According to RPBE on rescaled r²SCAN geometries, cleavage along a (111) plane doped with Mo at Ir sites in iridium [#225] (1 Mo per 4 primitive in-plane unit cells (planar density 3.91 × 10¹⁴ cm⁻²), electrically neutral cell, fracture plane between layers initially 2.22 Å apart) (remark: not checked against measurements) has a change in unrelaxed cleavage energy per Mo atom with respect to the pristine crystal of 0.53 eV, a σ<sub>max</sub> of the rigid traction–separation curve (estimated at the r²SCAN peak position) of 38.6 GPa and an estimated change in peak cohesive stress (σ<sub>max</sub> − σ<sub>max</sub>,pure)/σ<sub>max</sub>,pure at the r2SCAN peak-traction opening of 3.6 %.